Simulation summary

- amorphous InGaZnO4, Ga atom (bonded to 4 O; 3.27 Å from the defect) at an O vacancy holding one H (charge +1; as H on metal; the missing O was bonded to 3 In and 1 Zn; nearest metals Zn at 1.8 Å, In at 2.2 Å, In at 2.3 Å, In at 2.5 Å and Zn at 3.0 Å): LAK on r2SCAN geometries (remark: such values missed their lab check; a learned potential made the glass) ⁷¹Ga quadrupole coupling C_Q (eQV_zz/h) -19.7 MHz
- antipolar orthorhombic Pbca Hf0.5Zr0.5O2 with a silicon cation fraction of 6.25%, epitaxially strained to the (111) plane of the polar phase at +1% biaxial strain, in its own lowest-energy orientation, single Hf15Zr15Si2O64 SQS: DFT-PBEsol (remark: not checked against measurements; the monoclinic phase is strongly distorted) ΔE relative to the m-phase film -0.8 meV per formula unit
- isolated Tc⁰–Te⁰ atom pair, lowest-energy state found, separate α and β spatial orbitals: scalar-relativistic CCSD(T) (remark: unlike r2SCAN's) net unpaired electron count at an internuclear distance of 1.8 Å 1
- h-boron nitride in P63/mmc, No. 194, Br_N center: DFT-HSE06 emission bandwidth at 300 K for electron capture by a center of charge +1 0.74 eV
- amorphous Al2O3 with 7.2 OH per nm², reaction O-H* + Hf(NMe2)4 → O-Hf(NMe2)3* + HNMe2 (Hf(NMe2)4 = tetrakis(dimethylamido)hafnium) at a full inhibitor layer of acetylacetone (enol) (bound by Hacac + OH* → C5H7O2* + H2O; 3.6 per nm²), less one molecule per cell,, 1.11 nm² cell: r2SCAN+rVV10 (remark: not checked against measurements; one patch of a glass that a learned potential made; the slab has a lower form) reaction energy before product desorption, relative to the separated reactants 0.18 eV
- intermediate in the aqueous cleavage of the Si-Cl bond of SiH(SiH3)2-Cl (a cluster model of silicon after a halogen's etch) by F⁻, 3 further explicit waters, etchant at 1 mol/L, associative path; at this point: adduct: ωB97M-V/SMD//B3LYP-D4 Si–Cl(leaving group) Wiberg bond index 0.23, intrinsic atomic orbital partial charge on the central silicon atom 0.64 e, IAO partial charge of the leaving chlorine atom -0.70 e, Wiberg index of the Si–F bond just formed 0.49
- diamond cubic silicon in Fd-3m, No. 227, (Ga_Si + In_Si) complex, most favourable atomic arrangement for each defect charge: DFT-r2SCAN (remark: the pair may not be bound) ΔV_rel (q = -2, E_F = E_V) 13.8 Å3, Ω_rel for q = -2 with E_F at the conduction-band minimum 19.5 Å3, dE_f/dε_∥ ((001) biaxial strain, tension positive, charge state -2, E_F = E_VBM) -106 meV/%, dE_f/dε for uniaxial stress ∥ [110] (ε > 0 in tension, q = -2, E_F = E_VBM, min. over orientations) -52 meV/%, max ∂E_form/∂ε for [110] uniaxial stress, tension positive, maximum taken over orientations, charge state q = -2, ε_F = VBM -47 meV/%
- wurtzite AlN co-doped with Mg (8.33% of cation sites) and Hf (8.33% of cation sites), cell and ions relaxed to zero stress, single Al40Mg4Hf4N48 SQS cell: DFT-PBEsol (remark: the same calculation in r2SCAN+rVV10 missed its lab check) ε_∞ perpendicular to c 4.88, high-frequency relative permittivity ε_∞ along c 5.19
- freestanding Ga2O3 membrane with (001) faces and 6 cation layers, taken from the β polymorph (C2/m), indexed on a 12.2 × 3.0 × 5.8 Å cell, 2×1 cell, with 1 × (O added as a peroxide) on each face per 37 Å² cell: one-shot HSE06 on r2SCAN+rVV10 orbitals and geometries (remark: not checked against measurements; the k-mesh can miss a band edge) mean ionization potential (IP) of the top and bottom surfaces 8.05 eV, χ (mean of both faces) 4.64 eV, computed E_gap (counting any surface states) 3.4 eV
- gaseous TiCl(OMe)2⁺, singlet, cation of: chlorodimethoxotitanium: ωB97X-D3(BJ) titanium–chlorine distance 2.150 angstrom, distance from central Ti to ligand O 1.702 angstrom, chlorine–titanium–oxygen angle 114 °, angle O-Ti-O 114 °
- gas-phase reaction As(NMe2)3 + NH3 → As(NH2)(NMe2)2 + HNMe2: r2SCAN-D4//PBE0-D3(BJ) (remark: not checked against measurements; the barrier from the reactants' complex may be much higher) enthalpy of activation, ΔH‡, at T = 298 K for a single step, with separated reactants as the zero of enthalpy 115.0 kJ mol⁻¹
- amorphous SiO2 film surface with an areal OH density of 4.1/nm², reaction O-H* + HfI4 → O-HfI3* + HI, A = 1.45 nm², P = 10 Pa: transition-state theory on optB88-vdW//r2SCAN+rVV10 (remark: r2SCAN+rVV10 missed its lab check on sticking probabilities; one patch of a glass that a learned potential made; the adsorbed and transition states count from slightly different forms of the surface; the slab has a lower form) log10(r_net / s⁻¹) per site at 150 °C, competing reactions neglected 4.0, log10(r_net / s⁻¹) per site at 250 °C, competing reactions neglected 3.9, log10(r_net / s⁻¹) per site at 350 °C, competing reactions neglected 3.9, log10(r_net / s⁻¹) per site at 450 °C, competing reactions neglected 3.9
- gas-phase dissociative ionization e⁻ + InMe2(iBu) → InMe2 + iBu⁺ (rearranged) + 2 e⁻: B2GP-PLYP-D3(BJ)//ωB97X-D3(BJ) (remark: not checked against measurements) minimum energy thermochemically required for the reaction at 0 K 9.02 eV
- monoclinic HfO₂ in P2₁/c, Tc substitutional on Hf, total magnetic moment 1 μB for q = -2 and 0 μB for q = -3: DFT-r2SCAN (remark: one charge is never the lowest (negative U); a lower electronic state was found; the carrier changes its orbital on the way; one vibration describes it poorly; such barriers missed their lab check, and real ones can be far lower) classical barrier to electron trapping by the defect in charge state -2, from configuration-coordinate curves 0.35 eV, electron capture barrier from Marcus theory (initial charge state -2) 0.21 eV
- zirconium substituted for niobium at the 180° domain wall on the (11-20) plane of LiNbO3 (space group R3c), Y-type wall, q = -1, defect at (0, 0, 0) in the rhombohedral cell of the paraelectric parent, 82 Å² of wall per defect: PBEsol on r2SCAN+rVV10 geometries (remark: not checked against measurements) energy barrier for moving the defect-free domain wall over the same wall area 0.172 eV
- cyclo[CCCH2CH2CCCH2CH]* + O* → cyclo[CCCH2CHCCCHCH2]* + OH* on Rh(211): rev-vdW-DF2 (remark: this method missed its lab check) barrier height from the separately adsorbed reactants 1.38 eV
- amorphous BN (sp²-bonded) containing one interstitial Sn atom, q = 0, average of the lowest-energy sites of the cells: PBEsol on r2SCAN geometries (remark: not checked against measurements; the glass is a bond-switching model; the guest binds to a flaw of the glass in some cells; an electronic state is unsure; the glass settled further in some cells; charge or spin leaves the guest in some cells) solution energy relative to bulk Sn 0.65 eV, solution energy relative to a free Sn atom -2.92 eV
- Rh/TiN/Rh sandwich with fcc (111) metal and a 3-plane, N-terminated B1 TiN(111) interlayer, bottom layer first, near-coincidence cell with 9, 7 and 9 surface unit cells, strain no more than 1.2%, twist angles between neighbouring crystals' close-packed directions θ_1 = 19°, θ_2 = 19°, parallel lead orientations (no twin): DFT-r2SCAN (remark: an idealized interface) interlayer spacing between the lower Rh and the TiN 1.70 angstrom, shortest interfacial Rh-N distance, bottom Rh to TiN 1.96 angstrom, shortest interfacial Rh-Ti distance, bottom Rh to TiN 2.80 angstrom
- lone Ru adatom on an Cr-doped Ru(0001) surface (1/4 of top-layer sites substituted): DFT-PBEsol (remark: functionals disagree on its spin; the added element's arrangement is assumed) shortest distance to an Cr atom at the most stable adsorption site 2.13 angstrom, adatom z coordinate at its ground-state site, with the clean surface's topmost atom at z = 0 1.61 angstrom, Bader partial charge at the energetically preferred site -0.20 e, adatom spin moment magnitude (Hirshfeld) at the preferred adsorption site 0.00 μ_B
- gaseous GaMe3(CO): PBE0-D3(BJ) shortest Ga-C distance, centre to ligand 1.974 angstrom, maximum centre–ligand Ga–C bond distance 2.413 angstrom, q_IAO of the central Ga 0.79 e, q(Ga) of the central atom from Bader analysis 1.33 e
- amorphous In-Zn oxide (In:Zn = 1:3), Zn atom (bonded to 4 O; 3.18 Å from the defect) at an O vacancy (charge 0; the missing O was bonded to 2 In and 2 Zn; nearest metals Zn at 1.6 Å, In at 2.0 Å, Zn at 2.2 Å, In at 2.6 Å and Zn at 2.7 Å): DFT-r2SCAN (remark: not checked against measurements; a learned potential made the glass; it may ionize in a larger cell; with the core hole its sign may differ) initial-state Zn 1s core-level shift (CLS) from the mean Zn binding energy in the defect-free film 0.17 eV, initial-state zinc 1s core-electron binding energy minus that of the same atom without the defect 0.02 eV
- near-interface V_O in a HfO2/SiO2/Si(001) heterostructure, 1.1 Å into the amorphous SiO2 from interface 1, the upper (001) face of Si against SiO2, total charge 0, reaction: Si-Si + HF → Si-F + H-Si: HISS (remark: one path at one site in one model; may include a change elsewhere in the stack; not checked against measurements) energy of the initial state with respect to the neutral site plus free HF -0.18 eV, E_TS relative to neutral site + HF(g) 0.73 eV, relative energy of the final state (zero: separated neutral site and HF gas molecule) -3.25 eV
- Ir(CH2CHCH2)2* → Ir(CH2CHCH2)(CH2CHCH)* + H* step on the Si-terminated IrSi(011) slab (axes b < a < c): r2SCAN+rVV10//rev-vdW-DF2 (remark: the same calculation in rev-vdW-DF2 missed its lab check) forward activation barrier from the adsorbed reactant 0.94 eV
- SiO2 on Si(111), Si atom (bonded to 3 O at 1.62 to 1.63 Å and 1 Si at 2.38 Å; 1.3 Å from the defect's centre; 6.0 Å into the amorphous SiO2 from the interface) at an O vacancy (charge 0; 5.1 Å into the amorphous SiO2 from the interface) in a stack: PBEsol ΔSCF on HSE06 geometries (remark: atoms' shifts narrowly missed their lab check; one small model of the interface; the frozen core made Si's shifts 12% too large in test molecules; includes this model's interface dipole) ΔE_B(Si 2p) referenced to the mean E_B inside the Si without the defect 2.89 eV, Si 2p ΔBE (initial-state part, ref. mean BE inside the Si without the defect) 1.04 eV, ΔBE(Si 2p), final-state term, w.r.t. mean line inside defect-free Si 1.85 eV
- monoclinic ZrO2 in P21/c, B on Zr's site, charge -1, B relaxed off the site, like an interstitial beside a vacancy, no free-carrier scattering, 1e20 defects/cm³: HSE06 (partly with r2SCAN force constants) + T-matrix and Boltzmann transport (remark: the same calculation in r2SCAN missed its lab check on dopants that give free carriers; the defect's scattering is probably a little low; the host's anharmonic force constants fit less well than usual) mean phonon scattering rate at 1.5 THz due solely to defect-induced IFC changes 7.4 ns⁻¹, mean phonon scattering rate at 2 THz due solely to defect-induced IFC changes 29 ns⁻¹, mean phonon scattering rate at 3 THz due solely to defect-induced IFC changes 140 ns⁻¹, mean phonon scattering rate at 4 THz due solely to defect-induced IFC changes 150 ns⁻¹, mean phonon scattering rate at 6 THz due solely to defect-induced IFC changes 160 ns⁻¹, mean phonon scattering rate at 8 THz due solely to defect-induced IFC changes 200 ns⁻¹
- Si dangling bond (Si₂O back-bonds) near the interface of SiO2 with Si0.75Ge0.25(001) strained to the Si lattice, 0.7 Å into the Si0.75Ge0.25 from interface 2, total charge -1, reaction: Si-H + H in a bond of the channel → bare Si + H2: HSE06 + transition-state theory with a kT/h prefactor (remark: one path at one site in one model; the bonds that change differ from those named; this method missed its lab check) log10(k_f/s⁻¹) with zero-point energy correction at 125 °C 1.1, log10(k_f/s⁻¹) with zero-point energy correction at 400 °C 6.2
- hydrogen-free a-SiOC containing 9 at.% carbon (Si42C10O64 cell), reaction Si-O + H2 → Si-H + H-O of one molecule with one Si-O bond, local geometry of one 1.68 Å bond selected for low product-state energy: target Si linked to 3 O and 1 C, outgoing O to 2 Si with a bridging angle of 125°: r2SCAN on r2SCAN+rVV10 geometries (remark: barely checked against measurements; the glass is a bond-switching model; probably about 0.2 eV too low, to judge by coupled cluster on molecules) reaction barrier measured from the free molecule and the empty glass 1.54 eV, activation barrier ΔE‡ referenced to the molecule's most stable precursor state at the bond 1.58 eV
- bixbyite In2O3 in Ia-3, Ga on In's site next to interstitial O, charge 0, C1 symmetry, atom: the defect's O, with 1 O, 1 Ga and 1 In as neighbours: DFT-r2SCAN Einstein frequency along the stiffest axis (all other atoms fixed) 693 cm-1, Einstein wavenumber along the intermediate principal axis (all other atoms fixed) 495 cm-1, lowest vibrational wavenumber from the single-atom partial Hessian (all other atoms frozen) 220 cm-1
- wurtzite GaN in P63mc, Mn on Ga's site, charge +2, spin 1, about C3v symmetry, nucleus: Ga with 4 N at 1.94 to 1.96 Å, 5.53 Å from the atom with the most spin, mean of 3 alike: DFT-HSE06 (remark: the isotropic part lacks core polarization) Fermi contact term for ⁶⁹Ga 2.02 MHz, axial hyperfine coupling constant b of ⁶⁹Ga (with A∥ = a + 2b) 0.12 MHz
- clean Cu(111), reaction Hf(NEtMe)4 → Hf(NEtMe)3* + NEtMe* (Hf(NEtMe)4 = tetrakis(ethylmethylamido)hafnium) at a full inhibitor layer of 3-hexyne (bound by hexyne → C6H9* + ½ H2; 2.7 per nm²), less one molecule per cell,, 1.48 nm² surface unit cell: optB88-vdW//r2SCAN+rVV10 (remark: not checked against measurements; the inhibitors move aside, over an unknown barrier) transition-state energy relative to the separated reactants 0.87 eV, surface reaction barrier starting from the adsorbed state 2.19 eV, shift of the transition-state energy by the inhibitor, inhibited less uninhibited surface, each at its best site 1.97 eV, reaction energy before product desorption, relative to the separated reactants 0.19 eV
- gaseous MoOCl(NEt2)⁻, doublet, anion of: chloro(diethylamido)oxomolybdenum: B2GP-PLYP-D3(BJ)//ωB97X-D3(BJ) electronic energy of the quartet relative to the doublet 0.31 eV
- HCN adsorbed on the (110) facet of Mo3Si with Si as the terminating layer: detailed balance with unit sticking on optB88-vdW//rev-vdW-DF2 (remark: the same calculation in rev-vdW-DF2 missed its lab check on binding energies) desorption rate constant at 200 °C, log10(k/s⁻¹) 2.5, desorption rate constant at 300 °C, log10(k/s⁻¹) 5.1, desorption rate constant at 400 °C, log10(k/s⁻¹) 6.9